formula; space group; system; method; remark; result
amorphous In-Ga-Zn-O (In:Ga:Zn = 5:1:6); -; "In atom (bonded to 5 O; 3.37 Å from the defect) at interstitial H (charge -1; as H on metal; nearest metals In at 1.8 Å, Zn at 2.2 Å, Zn at 2.5 Å, Zn at 3.2 Å and In at 3.3 Å)"; HSE06 on r2SCAN geometries; "such values missed their lab check, which had only other elements; a learned potential made the glass; usually not the lowest form at this charge"; quadrupole coupling C_Q of ¹¹⁵In 228 MHz
GeSi3; P-4m2; Cr on the Si site (Cr_{Si}), ordered alloy, 2g site coordinated by 2 Si and 2 Ge, mean distance 2.38 Å; r2SCAN with HSE06 band edges; "a further charge may be stable; a charge may not be stable; this method missed its lab check"; "highest stable charge 0.00 e; lowest stable charge -1 e"
gaseous Zn(tBu)Cl; -; -; PBE0-D3(BJ); -; "dipole moment 2.78 D; HOMO energy -7.36 eV; calculated HOMO-LUMO gap 6.64 eV; zero-point energy 320.0 kJ/mol; standard entropy at 298 K 373 J/(mol K); harmonic wavenumber of the strongest infrared band 2999 cm-1"
CHCHCC(C)O on Ir(211); -; -; rev-vdW-DF2; this method missed its lab check; formation energy (against CH4(g), H2O(g) and H2(g)) 5.43 eV
clean molybdenum (110) surface; -; "bis(ethylcyclopentadienyl)ruthenium adsorbed on a full inhibitor layer of ethanol (bound by EtOH → C2H5O* + ½ H2; 5.9 per nm²), 1.54 nm² surface unit cell"; transition-state theory on r2SCAN+rVV10; "not checked against measurements; with estimated vibrations"; "Arrhenius activation energy of molecular desorption (250 °C) 0.58 eV; log10 of the prefactor of molecular desorption in s⁻¹ (250 °C) 18.2; log10 of the rate constant of molecular desorption in s⁻¹ (150 °C) 11.4; log10 of the rate constant of molecular desorption in s⁻¹ (250 °C) 12.7"
O-site H (H_O) in a low-density amorphous InGaZnO4 model (4.75 g/cm³); -; averaged over 3 sites, each with 3 In neighbours; HSE06; "a learned potential made the glass; not checked against measurements; leaves out levels buried in the valence band; some of its traps are shallow in r2SCAN, and may ionise in a larger cell"; filled Kohn-Sham defect level relative to the conduction band minimum (charge -1) -0.86 eV
clean NiSi(010) (Pnma setting, b the shortest axis); -; "Cl atom (bonded to Si, and to Ni of the surface; one of 2 alike) of intact adsorbed SiHCl3, adsorbate coverage of 0.89 per nm²"; r2SCAN ΔSCF on r2SCAN+rVV10 geometries; "its lab check passed, but had no case like this; the thin slab distorts; the surface is metastable, as it has a lower form; at best metastable, as a reacted form is lower"; core-level Cl 2p3/2 binding energy (from the Fermi level, calibrated to one measured line) 198.54 eV
HfN; Fm-3m; Mo migration by the vacancy mechanism, on Hf's site, paired with a vacancy of Hf; HSE06 on r2SCAN geometries; "not checked against measurements; a hybrid on so coarse a k-mesh is unreliable in a metal; activation energies built on it missed their lab check"; "migration barrier (in all three dimensions) 4.16 eV; top of the highest hop in which the guest moves (above the lowest guest-vacancy pair) 4.16 eV"
a shorted capacitor of wurtzite Al0.67Sc0.33N (0001) between Pt(111) electrodes; -; 8 cation planes thick, ordered alloy with zigzag chains of the rarer cation, at -1% biaxial strain, fcc Pt strained to fit the film, abrupt single-domain model, planes counted from the interface that the polarization points away from; r2SCAN+rVV10; not checked against measurements; "density of states at the Fermi level in cation plane 1 0.019 per eV per cation; density of states at the Fermi level in cation plane 2 0.0024 per eV per cation; density of states at the Fermi level in cation plane 3 0.00030 per eV per cation; density of states at the Fermi level in cation plane 4 6.6e-05 per eV per cation; density of states at the Fermi level in cation plane 5 0.00025 per eV per cation; density of states at the Fermi level in cation plane 6 0.00059 per eV per cation"
α-cristobalite SiO2(101) with 4.9 single silanols per nm²; -; "O atom (in Cl2HMoO2; bonded to H and Mo; donating an H bond to O) of the adsorbed product of the step O-MoOCl3* + H2O → O-MoOCl2(OH)* + HCl (earlier: MoOCl4 binds at O-H and loses Cl as HCl), coverage 0.61 per nm²"; HSE06 ΔSCF on r2SCAN+rVV10 geometries; "its lab check passed, but had no case like this; the product may have lower forms"; "core-level O 1s binding energy (from the vacuum level of the adsorbate-free surface, calibrated to one measured line) 537.53 eV; core-level O 1s binding-energy shift (relative to the substrate's own line) -0.43 eV"
tetragonal (P42/nmc) phase of Hf0.5Zr0.5O2 doped with Co on 6.25% of cation sites, with 3.12% of the O sites vacant for charge compensation; -; fully relaxed, single Hf15Zr15Co2O62 SQS; r2SCAN+rVV10; this method missed its lab check; energy relative to the polar Pca21 phase 3.5 meV per formula unit
3C-SiC; -; Co on the C site (Co_{C}); DD-RSH-CAM; -; "distance from the Co atom to its nearest neighbour, C (charge +3) 2.05 Å; displacement of the Co atom from the lattice site (charge +3) 1.45 Å; distance from the Co atom to its nearest neighbour, C (charge +2) 2.10 Å; displacement of the Co atom from the lattice site (charge +2) 1.34 Å; distance from the Co atom to its nearest neighbour, Si (charge +1) 2.10 Å; displacement of the Co atom from the lattice site (charge +1) 1.19 Å"
clean C54-TiSi2(001) slab; -; "C atom (bonded to 2 H, C and Al; one of 2 alike) of intact adsorbed AlEt3, adsorbate coverage of 0.64 per nm²"; RPBE ΔSCF on r2SCAN+rVV10 geometries; "its lab check passed, but had no case like this; the thin slab distorts; the surface is metastable, as it has a lower form"; core-level C 1s binding energy (from the Fermi level, calibrated to one measured line) 283.71 eV
Zn-substituted wurtzite AlN, 12.5% on cation sites, with 4.17% of N sites vacant to compensate; -; fully relaxed, single Al42Zn6N46 SQS; r2SCAN+rVV10; -; "effective coordination number of Al 3.9; mean bond length of Al 1.886 Å; effective coordination number of Zn 3.1; mean bond length of Zn 1.960 Å; effective coordination number of N 4.0; mean bond length of N 1.892 Å"
Cl_O in amorphous Ga-Zn oxide (Ga:Zn = 2:1); -; at an O site with original bond lengths of 1.84 and 1.88 Å (Ga–O) and 1.96 Å (Zn–O); HISS; "a learned potential made the glass; not checked against measurements; one site in one model"; "reaction energy of filling the O vacancy (negative if favourable) (from ½Cl2, charge 0 when empty and +1 when filled, Fermi level at the conduction band minimum) -1.26 eV; reaction energy of filling the O vacancy (negative if favourable) (from ½Cl2, charge +2 when empty and +1 when filled, Fermi level at the conduction band minimum) -3.20 eV"
an adlayer of SiH3 on Si-terminated tetragonal WSi2(112); -; 1.24 nm² cell; r2SCAN+rVV10//rev-vdW-DF2; "not checked against measurements; at best metastable in rev-vdW-DF2"; mean formation energy per adsorbate (0.8 per nm², against SiH4(g) and H2(g)) -0.90 eV
zinc-blende SiGe; F-43m; C on Si's site next to interstitial H, an ordered alloy, charge 0, spin 1/2, about C3v symmetry, nucleus: Si with 4 Ge at 2.39 to 2.40 Å, 5.81 Å from the atom with the most spin, mean of 3 alike; HSE06; the isotropic part lacks core polarization; "principal ²⁹Si hyperfine value (smallest in size) -24.3 MHz; principal ²⁹Si hyperfine value (middle in size) -24.9 MHz; principal ²⁹Si hyperfine value (largest in size) -32.9 MHz"
amorphous SiO2 (OH/Si = 1/6, modeled as Si36O75H6); -; reaction Si-O + H2O → Si-OH + H-O of one molecule with one Si-O bond, lowest identified by screening such bonds; r2SCAN on r2SCAN+rVV10 geometries; "the same calculation in r2SCAN+rVV10 missed its lab check on reaction energies; the glass is a bond-switching model"; reaction energy (from the free gas and the empty glass, negative if favourable) -0.69 eV
gas-phase dissociative ionization e⁻ + GeMeI → GeMe + I⁺ + 2 e⁻; -; -; B2GP-PLYP-D3(BJ)//ωB97X-D3(BJ); not checked against measurements; thermochemical threshold energy at 0 K 13.20 eV
the gas-phase abstraction MoOCl4 + SiH3 → MoOCl3 + SiH3Cl; -; -; collision theory for hard spheres 5 Å across; "not checked against measurements; no saddle was found, and the real rate may be far lower; one step's saddle wasn't found in DFT"; "log10 of an upper bound on the rate constant in cm³ molecule⁻¹ s⁻¹ (100 °C, high-pressure limit) -9.4; log10 of an upper bound on the rate constant in cm³ molecule⁻¹ s⁻¹ (200 °C, high-pressure limit) -9.3; log10 of an upper bound on the rate constant in cm³ molecule⁻¹ s⁻¹ (300 °C, high-pressure limit) -9.3; log10 of an upper bound on the rate constant in cm³ molecule⁻¹ s⁻¹ (400 °C, high-pressure limit) -9.2"
Mo(HCl)(NH)Cl* → Mo(NH)Cl* + HCl* on the Mo/N-terminated β-Mo2N(001) surface; -; -; rev-vdW-DF2; "this method missed its lab check; only an estimate, as no saddle converged"; activation barrier from the adsorbed reactant 0.00 eV
SnH2(CF3)⁺ + H + 2e⁻ channel in electron ionization of gaseous SnH3(CF3); -; -; PBE0-D3(BJ)//ωB97X-D3(BJ); not checked against measurements; thermochemical threshold energy at 0 K 11.09 eV
amorphous HfO2 with 6.7 OH/nm²; -; "reaction Hf(NMe2)4 → HfC8H24N4(H)* (in which the surface's O-H bond parts, with what it took from the surface in brackets; Hf(NMe2)4 = tetrakis(dimethylamido)hafnium) at a full inhibitor layer of 1,2,4-triazole (bound by triazole + OH* → C2H2N3* + H2O; 4.2 per nm²), 1.19 nm² surface unit cell, gas-phase pressure of 10 Pa"; transition-state theory on ωB97M-V//r2SCAN+rVV10; "not checked against measurements; one patch of a glass that a learned potential made; with estimated vibrations"; "Arrhenius activation energy of the reaction from the adsorbed state (250 °C) 0.56 eV; log10 of the rate constant of the reaction from the adsorbed state in s⁻¹ (250 °C) 7.7; log10 of the reverse rate constant in s⁻¹ (250 °C) 4.1; log10 of the forward rate per site in s⁻¹, ignoring the reverse reaction (250 °C) 3.3"
FeSi-type RuSi; P213; Sb on Si's site; r2SCAN; -; "Bader charge of the Sb atom (defect charge +1) 0.54 e; Bader charge of the Sb atom (defect charge 0) 0.52 e"